## elementary step CH3CHOH* + * → CH2CHOH* + H* on Ni(111)
harmonic transition-state theory on RPBE//rev-vdW-DF2 results
log10 k_fwd (s⁻¹) at 200 °C: 6.9
log10 k_fwd (s⁻¹) at 300 °C: 8.0
log10 k_fwd (s⁻¹) at 400 °C: 8.7
log10 of the reverse rate constant in s⁻¹ at 300 °C, per site at unit coverages: 6.1

## elementary step CH3CHOH* + * → CH2CHOH* + H* on Ru(0001)
harmonic transition-state theory on optB88-vdW//rev-vdW-DF2 results
remark: the same calculation in rev-vdW-DF2 missed its lab check on barriers
log10 k_fwd (s⁻¹) at 200 °C: 8.5
log10 k_fwd (s⁻¹) at 300 °C: 9.3
log10 k_fwd (s⁻¹) at 400 °C: 9.9
log10 of the reverse rate constant in s⁻¹ at 300 °C, per site at unit coverages: 5.9

## bond-breaking step that turns adsorbed CH2CC into adsorbed CHCC plus hydrogen adatom on Al/Sc-terminated Al3Sc(111)
harmonic transition-state theory on optB88-vdW//rev-vdW-DF2 results
remark: the same calculation in rev-vdW-DF2 missed its lab check on barriers
log10 k_fwd (s⁻¹) at 200 °C: 8.5
log10 k_fwd (s⁻¹) at 300 °C: 9.2
log10 k_fwd (s⁻¹) at 400 °C: 9.7
log10 of the reverse rate constant in s⁻¹ at 300 °C, per site at unit coverages: 5.4

## Rh(CH3)F5(ads) → RhF5(ads) + CH3(ads) on Rh(111)
harmonic transition-state theory on r²SCAN+rVV10//rev-vdW-DF2 results
remark: the same calculation in rev-vdW-DF2 missed its lab check on barriers; the energy of spin polarization is rev-vdW-DF2's; may be too high, as its change with spin is borrowed; a much lower path may exist; the slab's lower magnetic state isn't used
log10 k_fwd (s⁻¹) at 200 °C: 0.3
log10 k_fwd (s⁻¹) at 300 °C: 2.3
log10 k_fwd (s⁻¹) at 400 °C: 3.7

## SiBr2N(CH3)2* dissociation to N(CH3)2* and SiBr2* on the silicon-terminated (021) surface of C49-phase TiSi2 (a < c < b setting)
harmonic transition-state theory on RPBE//rev-vdW-DF2 results
log10 k_fwd (s⁻¹) at 200 °C: 8.9
log10 k_fwd (s⁻¹) at 300 °C: 9.7
log10 k_fwd (s⁻¹) at 400 °C: 10.2
log10 of the reverse rate constant in s⁻¹ at 300 °C, per site at unit coverages: 6.6

## the reaction cyclo[CH2CH2CH2CH2CH2]* → cyclo[CH2CH2CH2CH2CH]* + H* on Al-terminated γ-TiAl(110)
harmonic transition-state theory on optB88-vdW//rev-vdW-DF2 results
remark: the same calculation in rev-vdW-DF2 missed its lab check on barriers
log10 k_fwd (s⁻¹) at 200 °C: -2.3
log10 k_fwd (s⁻¹) at 300 °C: 0.1
log10 k_fwd (s⁻¹) at 400 °C: 1.9
log10 of the reverse rate constant in s⁻¹ at 300 °C, per site at unit coverages: 1.9
log10 of the reactive sticking coefficient at 300 °C: -11.7

## MoO(OH)Cl2(ads) → MoOCl2(ads) + OH(ads) on Mo(111)
harmonic transition-state theory on optB88-vdW//rev-vdW-DF2 results
remark: the same calculation in rev-vdW-DF2 missed its lab check on barriers
log10 k_fwd (s⁻¹) at 200 °C: 9.3
log10 k_fwd (s⁻¹) at 300 °C: 10.0
log10 k_fwd (s⁻¹) at 400 °C: 10.5
log10 of the reverse rate constant in s⁻¹ at 300 °C, per site at unit coverages: 8.1

## dissociation of SiI2N(C(CH3)(NCH(CH3)2))(CH(CH3)2)* into iPr-amd* and SiI2* on Si-terminated NiSi2(111), iPr-amd: N,N'-diisopropylacetamidinate
harmonic transition-state theory on rev-vdW-DF2 results
remark: this method missed its lab check on barriers; a reactant or product has no intact minimum; further bonds break past the saddle
log10 k_fwd (s⁻¹) at 200 °C: 6.3
log10 k_fwd (s⁻¹) at 300 °C: 7.5
log10 k_fwd (s⁻¹) at 400 °C: 8.4